Computed values

Task: estimate the optB88-vdW//rev-vdW-DF2 result for CuO* on Cu(111) (remark: the same calculation in rev-vdW-DF2 missed its lab check).
Answer: adsorption energy (negative if bound) -4.00 eV and formation energy (against Cu(s), H2O(g) and H2(g)) 1.48 eV

Task: estimate the RPBE//rev-vdW-DF2 result for Mo(N(CH3)2)4 adsorbed on Si-terminated hexagonal MoSi2(10-11) (remark: the same calculation in rev-vdW-DF2 missed its lab check).
Answer: adsorption energy (negative if bound) 0.35 eV and formation energy (against Mo(s), CH4(g), NH3(g) and H2(g)) 11.29 eV

Q: What does r²SCAN give for an O atom (bonded to 2 In and 1 Zn; 2.92 Å from the defect) at an O vacancy holding one H (charge +1; as H on metal; the missing O was bonded to 3 In and 1 Ga; nearest metals Ga at 2.1 Å, In at 2.2 Å, In at 2.3 Å, In at 2.6 Å and Zn at 3.6 Å) in a-InGaZnO (In:Ga:Zn = 3:2:1) (remark: not checked against measurements; a learned potential made the glass; without the cell's charged background, about 0.2 eV higher per unit of positive charge; with the core hole its sign may differ)?
A: The initial-state O 1s binding-energy shift (relative to its element's mean in the defect-free film) is -0.04 eV and the initial-state O 1s binding-energy shift (relative to the same atom without the defect) is 0.25 eV.

Q: What does scalar-relativistic Hartree-Fock give for an isolated pair of neutral Si and Fe atoms (lowest electronic state found, head-on collision, by centre-of-mass energy) (remark: not checked against measurements)?
A: The distance of closest approach (at 1000 eV) is 0.451 Å and the distance of closest approach (at 3000 eV) is 0.2976 Å.

Task: estimate the rev-vdW-DF2 result for an ordered monolayer of the thiol C8H18S (R-SH → RS* + ½ H2, R = octyl) on bare Ta(110) (5.21 molecules per nm², 2 per cell) (remark: not checked against measurements).
Answer: reaction energy per molecule (from the uncoated surface and the gas, negative if favourable) -3.18 eV, reaction energy per area (from the uncoated surface and the gas, negative if favourable) -16.6 eV/nm² and work function of the uncoated surface 5.02 eV

Q: What does ωB97M-V//ωB97X-D3(BJ) give for gaseous Al(allyl)3 (name: tris(allyl)aluminium)?
A: The C 2p share of the extra electron's orbital in the rearranged anion is 81 %, the Al 3s share of the extra electron's orbital in the rearranged anion is 6 %, the H 1s share of the extra electron's orbital in the rearranged anion is 5 % and the root-mean-square radius of the extra electron's orbital in the rearranged anion is 1.9 Å.

Task: estimate the PBEsol result for the Al adatom on Al-terminated D022 Al3V(101) (ideal cut, lowest-energy termination) (remark: not checked against measurements; this ideal face wouldn't be stable in equilibrium).
Answer: effective formation energy (against the bulk, stoichiometric crystal at 300 °C) -0.42 eV

Q: What does PBE0-D3(BJ)//ωB97X-D3(BJ) give for the gas-phase dissociative ionization e⁻ + ReO3Me → ReO2Me + O⁺ + 2 e⁻ (remark: not checked against measurements)?
A: The thermochemical threshold energy at 0 K is 20.37 eV.